| Formula | Space group | Case | Functional | Remark | Result |
|---|---|---|---|---|---|
| HgZn₃S₄ | Pmn2₁, No. 31 | - | the study of doping limits (r²SCAN+rVV10, against HSE06's band edges) | - | n-type doping limit below the conduction-band bottom 0.33 eV; p-type doping limit above the valence-band top -0.24 eV |
| MgZr3Tc2 | Fd-3m | - | DFT (r2SCAN) | - | shear modulus 35 GPa; Young's modulus 97 GPa |
| alpha-germanium monosulfide | - | Al-for-Ge substitution | the study of a defect in HSE06 (with r²SCAN+rVV10's lattice and size correction) | - | defect's donor level by HSE06, below the conduction-band bottom 0.89 eV; defect's acceptor level by HSE06, above the valence-band top 0.94 eV; defect's deepest level by HSE06, from the nearer band edge 0.80 eV |
| CaCu2Si2 | I4/mmm | (103) surface | DFT (r2SCAN) | - | work function 3.92 eV |
| titanium diarsenide | Pnnm, No. 58 | (100) surface plane | the study of adsorption in HSE06 (starting from r²SCAN's structures) | - | adsorption energy of O by HSE06 -0.923 eV |
| Pd₁₅P₂ | R3̄, No. 148 | (31̄2̄1) surface plane | r²SCAN+rVV10 | - | surface energy 1.82 J/m² |
| 2H-tantalum ditelluride | - | - | rev-vdW-DF2 | the magnetic order is undecided | largest atomic moment 0.13 μB; magnetisation 0.03 T; size of the spin polarisation at Fermi level 9 %; lead of parallel spins over the best other order 1 meV per magnetic atom |
| Ba₄In₆O₁₃ | Iba2, No. 45 | - | hybrid DFT (HSE06) | - | least vertical distance from the electrons' band to the next, near its edge, in HSE06, up to 5 eV 1.53 eV |
| aluminum nitride | F4̄3m, No. 216 | - | HSE06 with spin-orbit coupling where it matters, averaged at 300 K, over all directions | - | mean hole mass in HSE06 1.40 mₑ |
| GdIn | P4/mmm | (110) surface | DFT (r2SCAN) | on (110), next to Gd | barrier to splitting gaseous CH4 in r2SCAN 1.16 eV; transition-state energy for splitting CH4 in r2SCAN 1.16 eV |
| Y₈NbPd₇Bi₈ | F4̄3m, No. 216 | - | DFT (r2SCAN) | - | density 8.73 g/cm³; energy above competing phases 126 meV/atom; cohesive energy 4.48 eV/atom; states at Fermi level 0.03 per eV per atom |
| LaCoSi₃ | I4mm, No. 107 | - | r²SCAN+rVV10 | - | shear modulus 77 GPa; Young's modulus 192 GPa |
| Hf₂AlN MAX phase | P6₃/mmc, No. 194 | element: N, hole: whole | r²SCAN, with a whole hole | - | first inflection of the N K edge with a whole hole 398.3 eV; first peak of the N K edge with a whole hole 398.9 eV; cross-section at the first peak of the N K edge with a whole hole 1.595 Mb; tallest peak of the N K edge with a whole hole 398.9 eV |
| Cs₃Bi₂Cl₆F₃ | P3̄m1, No. 164 | - | hybrid DFT (HSE06) | - | energy of formation -1.92 eV per atom |
| Sc6Os7Al16 | Fm-3m | - | r²SCAN+rVV10 | - | energy of formation -0.64 eV per atom |
| bismuth tungstate | C2/m, No. 12 | - | DD-r²SCANH with spin-orbit coupling | - | calculated band gap 3.42 eV |
| ZrTi₂Te | I4̄, No. 82 | - | DFT (r2SCAN) | - | volume 20.1 Å³ per atom |
| CrSbSe4 | P2/m | - | r²SCAN+rVV10 | the magnetic order is undecided | largest atomic moment 2.80 μB; magnetisation 0.00 T; size of the spin polarisation at Fermi level 0.00 %; lead of parallel spins over the best other order -3 meV per magnetic atom |
| CsTmCdSe3 | Cmcm | - | the study of doping limits (r²SCAN+rVV10, against HSE06's band edges) | - | n-type doping limit below the conduction-band bottom 0.89 eV; p-type doping limit above the valence-band top 0.02 eV |
| witherite (BaCO3) | Pnma | (100) surface | DFT (r2SCAN) | - | surface energy 0.47 J/m² |
| Ni₅B₂ | C2/c, No. 15 | (110) surface plane, spin polarisation off | DFT (PBEsol) | - | work function 4.80 eV |
| Ti₂SbSe₆ | C2/m, No. 12 | - | rev-vdW-DF2 | - | energy of formation -0.79 eV per atom |
| bismuth disulfide | C2/m, No. 12 | - | vdW-DF3-opt2 | - | net moment 0.00 μB per atom |
| Ag₂HgSiO₄ | Pmn2₁, No. 31 | - | DFT (r2SCAN) | - | electronic permittivity by r2SCAN 5.30 |